crystal  space group  system  method  remark  result
AlN  -  B-for-Al substitution adjacent to a Mg-for-Al substitution, charge 0, spin 1/2, about Cs symmetry, nucleus: N with 3 Al at 1.89 to 1.90 Å, with the most spin  PBEsol on HSE06 geometries  -  ¹⁴N isotropic hyperfine coupling constant 18.6 MHz; ¹⁴N anisotropic hyperfine constant b (A∥ = a + 2b) 31.8 MHz; ¹⁴N nuclear quadrupole coupling constant 4.98 MHz; net spin within the atom's Voronoi cell 0.704 electrons
amorphous In-Ga-Zn oxide (In:Ga:Zn = 2:1:2)  -  In atom (neighbours O at 2.10, 2.15, 2.17, 2.20, 2.23 and 2.24 Å; nearest metal Zn at 3.04 Å), defect-free, quenched sample 5  LAK ΔSCF on r2SCAN geometries  not checked against measurements; a learned potential made the glass  In 3d XPS binding energy shift vs. the mean over In atoms in the defect-free film -0.15 eV
single Al adatom on Al(111) with 25% of the surface-layer atoms replaced by Cr  -  -  transition-state theory on PBEsol  not checked against measurements; the added element's arrangement is assumed; the prefactor is assumed, and may be tenfold off  exchange frequency per pathway with a surface atom at 25 °C 1.4e+08 s⁻¹; exchange frequency per pathway with a surface atom at 100 °C 8e+08 s⁻¹; exchange frequency per pathway with a surface atom at 250 °C 6e+09 s⁻¹; exchange frequency per pathway with a surface atom at 400 °C 1.8e+10 s⁻¹
Ir monomer at an A step (square microfacet) on Os(0001)  -  -  transition-state theory on PBEsol with r2SCAN+rVV10's prefactor  the same calculation in r2SCAN+rVV10 missed its lab check on barriers  k_terrace per path for hopping (T = 25 °C) 0.10 s⁻¹; k_terrace per path for hopping (T = 100 °C) 51 s⁻¹; k_terrace per path for hopping (T = 250 °C) 63000 s⁻¹; k_terrace per path for hopping (T = 400 °C) 3.3e+06 s⁻¹
cleavage of hydrogen from surface-bound CH3NC(CH3)N, with CH3NC(CH2)N and H both staying adsorbed, on NiAl(100) terminated by aluminum  -  -  rev-vdW-DF2  -  C–H distance in the transition state, breaking bond 1.76 angstrom; magnitude of the imaginary frequency at the transition state in the rigid-slab approximation 688 cm-1; q_Bader(ads) at the TS -2.43 e; ΔE_ZPE‡ for the forward reaction -0.18 eV
N_O defect in a-Ga-Zn-O (Ga/Zn = 2/1)  -  averaged over sites  DD-PBE0  a learned potential made the glass; not checked against measurements, and a related check on crystals missed; a single hole may be bound too weakly  charge-state transition level (+/0) under the CBM 2.11 eV; charge-state transition level (0/−) under the CBM 1.92 eV; charge-state transition level (+/0) referenced to the VBM 2.32 eV; charge-state transition level (0/−) referenced to the VBM 2.51 eV
bare Ge(100) in the p(2×2) buckled-dimer reconstruction  -  B atom (bonded to 3 Cl, and to Ge of the surface) of intact adsorbed BCl3, surface concentration Γ = 0.78 nm⁻²  HSE06 ΔSCF on r2SCAN+rVV10 geometries  its lab check passed, but had no case like this; partly dissociated, with a bond stretched by over 18%; at best metastable, as a reacted form is lower; less sure, as electrons probably drifted into a level that the hole pulls down  EB(B 1s) (adsorbate-free surface E_vac = 0, calibrated to one experimental line) 196.12 eV
amorphous Ga-Zn oxide (Ga:Zn = 5:1)  -  Ga atom (neighbours O at 1.87, 1.88 and 1.90 Å; nearest metal Ga at 2.86 Å; 1.7 Å from the defect) with the most spin in its sphere at an O vacancy with one H 2.9 Å away (charge 0; as H on metal; the missing O was bonded to 3 Ga; the metals nearest to the vacant site are Ga at 1.7 Å, Ga at 1.8 Å, Ga at 2.2 Å, Ga at 3.4 Å and Ga at 3.4 Å)  HSE06 on r2SCAN geometries  a learned potential made the glass; this form is never the stable one in HSE06  s-projected atomic spin population (PAW sphere) 0.124 electrons; p contribution to the atom's net spin in its projector augmented-wave (PAW) sphere 0.111 electrons; on-site d spin population (PAW sphere) 0.013 electrons
wurtzite BeO  P6_3mc  B-for-Be substitution adjacent to a Li-for-Be substitution, charge 0, atom: B with 4 O at 1.45 to 1.53 Å, part of the defect  PBEsol ΔSCF on r2SCAN geometries  such values missed their lab check, which had only other elements  B 1s BE shift referenced to the boron-on-beryllium defect with charge +1 -0.74 eV
α-quartz SiO2(0001) with 9.7 geminal silanols per nm², after 9.7 exchanges per nm² of OH for F  -  one impact of a neutral 25 eV Ar atom, incident along the normal, on a line that passes 1.19 Å from F 1.3 Å above the top and 1.39 Å from Si at the top, slab at 0 K  r2SCAN molecular dynamics  one trajectory, not a mean  maximum depth d_max of Ar below the topmost host atom (negative above it) 0.06 angstrom; smallest projectile–F internuclear distance during the collision 1.74 angstrom; smallest projectile–O internuclear distance during the collision 1.85 angstrom; smallest projectile–Si internuclear distance during the collision 1.99 angstrom; maximum recoil energy of any Si target atom 2.78 eV; maximum recoil energy of any O target atom 5.15 eV
GaP  -  Ru-for-Ga substitution, charge -1, spin 1, about C3v symmetry, nucleus: Ru with 4 P at 2.27 to 2.32 Å, part of the defect and with the most spin  HSE06  transition-metal guests' couplings missed their lab check; the ground state is unsure; the orbital term is left out, and may be large  ¹⁰¹Ru HFC tensor eigenvalue with the smallest absolute value 18.7 MHz; intermediate-magnitude principal value of the ¹⁰¹Ru hyperfine tensor 18.7 MHz; ¹⁰¹Ru HFC principal value Ai (largest in magnitude) 72.2 MHz; core-polarization part of the isotropic ¹⁰¹Ru hyperfine coupling 12.1 MHz
In-doped rutile TiO2 with 1 In replacing Ti and 1 interstitial H per 16 formula units  -  lowest-energy configuration found, zero stress, space group P1  r2SCAN+rVV10  not checked against measurements; the rutile cell can't hold a distortion that may lower it  ECN of In 6; maximum In displacement from the ideal position 0.01 angstrom; maximum O displacement from the ideal position 0.20 angstrom; average H–ligand bond length 0.979 angstrom; shortest H bond length 0.979 angstrom; ECN of H 1
amorphous Ga2O3 (a-Ga2O3)  -  Ga atom (bonded to 5 O; 3.24 Å from the defect) at an O vacancy (charge +2; the missing O was bonded to 3 Ga; nearest metals Ga at 1.8 Å, Ga at 2.5 Å, Ga at 2.5 Å, Ga at 2.5 Å and Ga at 3.1 Å)  r²SCAN  such values missed their lab check; a learned potential made the glass; includes a lasting rearrangement of the glass; the sign means little, as η is near 1  C_Q (e²qQ/h) of ⁷¹Ga 15.8 MHz; quadrupolar asymmetry 0.96
In-Ga-O in the amorphous phase (In:Ga at. ratio 1:1)  -  O atom (neighbours Ga at 1.90 Å (which has 3 O), In at 2.10 Å (6 O), In at 2.17 Å (6 O); 2.13 Å from the defect) at an O vacancy (charge 0; the missing O was bonded to 1 In and 2 Ga; nearest metals Ga at 1.5 Å, Ga at 1.7 Å, In at 2.3 Å, In at 3.5 Å and In at 3.6 Å)  LAK with a full core hole on r2SCAN geometries  such values missed their lab check; a learned potential made the glass  O K-edge NEXAFS onset shift referenced to the same atom without the defect -1.05 eV; shift of the intensity-weighted mean energy of the O K-edge absorption vs. the same atom with the defect absent -0.21 eV
amorphous In-Ga-Zn oxide (In:Ga:Zn = 1:3:6)  -  In atom (bonded to 5 O; 2.91 Å from the defect) at interstitial H (charge +1; as a hydroxyl; nearest metals Zn at 2.3 Å, Zn at 2.4 Å, Zn at 2.8 Å, Zn at 2.9 Å and In at 2.9 Å)  HSE06 on r2SCAN geometries  such values missed their lab check, which had only other elements; a learned potential made the glass  ¹¹⁵In C_Q 122 MHz
aqueous oxidation of the Si-As bond of SiH2(OH)-AsH2 (a cluster model of arsenic-doped silicon) by H2O2 with F⁻  -  alternative pathway (not the lowest found), stepwise oxidation, +3 explicit H2O, 1 M etchant preassociated  ωB97M-V/C-PCM//B3LYP-D4  this method missed its lab check  ΔG‡(25 °C, largest rise from reactants or any earlier minimum) 74.2 kJ mol⁻¹
NNb2  P-31m  Cr diffusion by exchange with a vacancy, Nb-site species + V_Nb pair, chemical-potential range cut off by elemental precipitation or spontaneous vacancies, stability against other compounds not imposed  r²SCAN  this method missed its lab check; diffusion in real samples may be far faster  Nb-rich activation energy for diffusion via equilibrium vacancies 5.48 eV; N-rich activation energy for diffusion via equilibrium vacancies 3.90 eV
amorphous InGaZnO4 with 6.9 OH per nm²  -  band of the Ga-O stretch of OH bonded to Ga and In (one mode per cell) at the reacting site after the step O-MoO2Cl* + H2O → O-MoO2(OH)* + HCl (earlier: MoO2Cl2 binds at O-H and loses Cl as HCl), 1.2 nm² cell  rev-vdW-DF2  one small patch, and a learned potential made the glass; the product may have lower forms  mean internuclear distance r of the bonds taking part in the stretch 1.901 angstrom
amorphous In-Zn oxide (In:Zn = 1:3)  -  In atom (neighbours O at 2.06, 2.08, 2.10, 2.18 and 2.30 Å; nearest metal Zn at 3.04 Å), defect-free, quenched sample 5  r²SCAN  not checked against measurements; a learned potential made the glass  initial-state indium 1s core-electron binding energy minus its mean value in the film without defects 0.00 eV
In-Zn-O in the amorphous phase (In:Zn at. ratio 1:5)  -  Zn atom (bonded to 5 O; to 4 O without the defect; 2.58 Å from the defect) at interstitial H (charge +1; as a hydroxyl; nearest metals Zn at 2.4 Å, Zn at 2.5 Å, Zn at 2.5 Å, Zn at 2.6 Å and Zn at 2.6 Å)  r²SCAN  such values missed their lab check; a learned potential made the glass; includes a lasting rearrangement of the glass  nuclear quadrupole coupling constant C_Q of ⁶⁷Zn -13.6 MHz; quadrupolar asymmetry 0.55
wurtzite GaN  P63mc  Pd on Ga's site, charge -1, spin 1, about Cs symmetry, nucleus: Ga with 4 N at 1.91 to 1.97 Å, 3.2 Å from the atom with the most spin, mean of 2 alike  HSE06  the isotropic part lacks core polarization  isotropic hyperfine parameter a(⁶⁹Ga) -14.5 MHz; anisotropic part (A∥ − a_iso)/2 of the ⁶⁹Ga hyperfine interaction -0.54 MHz
gaseous B(SH)2  -  name: bis(sulfanyl)boron  binary-encounter-Bethe (BEB) theory on G0W0 levels//ωB97X-D3(BJ)  this method missed its lab check  peak electron-impact TICS 10.5 Å²
reaction 2 Ni(CH2CHCH2)2(g) + 13/2 [AlH(CH3)2]2(g) → Ni2Al3(s) + 4 Al(CH2CHCH2)(CH3)2(g) + 6 Al(CH3)3(g) + 13/2 H2(g)  -  -  ωB97M-V with measured sublimation enthalpies and rev-vdW-DF2's formation energy of the solid  this method missed its lab check  reaction enthalpy at 298 K -2.02 eV
one substitutional silver atom on the titanium sublattice 4.6 Å beneath the Si/Ti-terminated (131) facet of TiSi2 in the C54 structure  -  axes chosen so that a < b < c  rev-vdW-DF2  this method missed its lab check on pure metals  Ag_Ti defect formation energy with chemical potentials from solid Ag and solid Ti 3.01 eV
M-phase (P21/c) ZrO2 (010) film with 5 layers of metal ions and vacuum on both sides  -  adsorbate-free  r2SCAN+rVV10  not checked against measurements  mean bond length in cation plane 1 from each surface, averaged over both sides 2.092 angstrom; mean bond length in cation plane 2 from each surface, averaged over both sides 2.143 angstrom; mean bond length in cation plane 3 from each surface, averaged over both sides 2.139 angstrom
Nd:HfO2 in the antipolar Pbca phase, 6.25 cation% Nd, with compensating V_O on 1.56% of O sites  -  polar-phase (111) in-plane lattice, ε∥ = -2%, this phase in its lowest-energy epitaxial orientation, single quasirandom Hf30Nd2O63 supercell  r2SCAN+rVV10  -  V/N_cation 32.69 Å^3; mean of the two in-plane normal stresses (positive in tension) -8.5 GPa
ring fragment cyclo[C(CHCH3)CHCHCHCH] on Ni/Si-terminated NiSi(010), axes b < a < c  -  -  detailed balance with unit sticking on rev-vdW-DF2  this method missed its lab check on binding energies  log10 of the rate constant for desorption in s⁻¹ at 200 °C -13.0; log10 of the rate constant for desorption in s⁻¹ at 300 °C -7.3; log10 of the rate constant for desorption in s⁻¹ at 400 °C -3.3
the gas-phase protolysis SiClF2CH3 + HF → SiClF3 + CH4  -  -  PBE0-D3(BJ)//ωB97X-D3(BJ)  the same calculation in ωB97M-V missed its lab check on activation energies  activation enthalpy ΔH‡ at 298 K for the singlet pathway from isolated reactants 140.8 kJ mol⁻¹
adsorbed Al 6-mer on clean rutile-type TiO2(110)  -  lowest-lying isomer found, unreacted with the support  rev-vdW-DF2  the same calculation in r2SCAN+rVV10 missed its lab check; a much lower form counts as reacted only by a slightly stretched bond; includes a change of depth between the clusters; rests on an intact structure that is metastable against reacting with the surface; depends on the slab's thickness  binding energy relative to separate adsorbed clusters of 4 and 2 atoms (positive if bound) -4.53 eV; binding energy relative to separate adsorbed clusters of 3 and 3 atoms (positive if bound) -4.39 eV
protonolysis reaction In(CH3)3 + CH3CH(CH3)OH → In(CH3CH(CH3)O)(CH3)2 + CH4 in the gas phase  -  -  ωB97X-D3(BJ)  -  distance between the newly bonded In and O atoms in the first product 2.00 angstrom; MBO of the newly formed In–O bond in product 1 0.88; q_Hirshfeld(In) in product 1 0.64 e; H-C distance (new bond, second product) 1.10 angstrom; MBO of the newly formed H–C bond in product 2 1.00
BN  F-43m  C-for-B substitution adjacent to a C-for-N substitution, lowest-energy configuration for each charge state  r²SCAN  not checked against measurements  relaxation volume in charge state 0 0.3 Å^3; slope of the defect formation energy versus biaxial strain in the (001) plane (tensile positive) for charge state 0 -11 meV/%; minimum ∂E_form/∂ε over orientations, uniaxial tension along [110] with lateral relaxation, charge state 0 -7 meV/%; highest slope of formation energy vs. tensile strain among defect orientations, uniaxial stress along [110], charge 0 -4 meV/%
reaction Co(cyclo[CCHCHCHCH])* → Co* + cyclo[CCHCHCHCH]* on Co/Si-terminated CoSi2(110)  -  -  rev-vdW-DF2  this method puts whole depositions too far uphill  reaction energy at infinite separation of the adsorbed species -0.26 eV